| formula | symmetry | method | net magnetic moment μ [μB/atom] |
|---|---|---|---|
| rhombohedral Sc2CBi | R-3m | r2SCAN | 0.00 |